Calculated properties

According to r2SCAN+rVV10, a single iridium adatom at the B-type step edge, with its triangular microfacet, on gold (111) (remark: this method missed its lab check on barriers; the adatom is metastable, as it's lower once it enters or rearranges the surface; functionals disagree on its spin) has a hopping barrier on the upper terrace of 0.146 eV, a hopping barrier along the step's foot of 0.556 eV, a barrier for descending the step by a hop, from its upper edge of 0.552 eV, a Ehrlich-Schwoebel barrier by a hop (descent saddle less terrace saddle) of 0.242 eV, a barrier for descending the step by exchange, from its upper edge of 0.033 eV and a Ehrlich-Schwoebel barrier by exchange (descent saddle less terrace saddle) of -0.277 eV.

At the ωB97X-D3(BJ) level, the entrance-channel complex of the gas-phase HfI₄ + Ga(CH₃)₃ → Hf(CH₃)I₃ + Ga(CH₃)₂I exchange reaction (singlet) shows a Ga-I distance (bond that the reaction forms) of 2.68 Å and a Ga-I Mayer bond order (bond that the reaction forms) of 0.53.